Simulation summary

Crystal  Symmetry  Case  Theory  Surface energy per unit area [J/m^2]
W2GaGeSi2  Aem2  (100) surface  r2SCAN  1.8